Computed values

According to r²SCAN+rVV10, Ho2ZnSb4 [P-4m2] has a calculated density of 8.17 g/cm³, an energy relative to the most stable decomposition products of 30 meV atom⁻¹ and a density of states at the Fermi energy of 0.30 per eV per atom. According to r²SCAN+rVV10, CaInP [#129] has a calculated density of 4.05 g/cm³, an energy relative to the most stable decomposition products of 45 meV atom⁻¹, a cohesive energy (E_coh) of 3.68 eV per atom and a density of states at the Fermi energy of 0.25 per eV per atom. According to DFT-r2SCAN, Ca2GaPN4 [Pmn21] has a calculated density of 3.74 g/cm³, an energy relative to the most stable decomposition products of 206 meV atom⁻¹ and a cohesive energy (E_coh) of 4.65 eV per atom. At the r²SCAN+rVV10 level, YCuIn [#189] shows a calculated density of 7.17 g/cm³, an energy relative to the most stable decomposition products of -36 meV atom⁻¹, a cohesive energy (E_coh) of 4.22 eV per atom and a density of states at the Fermi energy of 0.37 per eV per atom.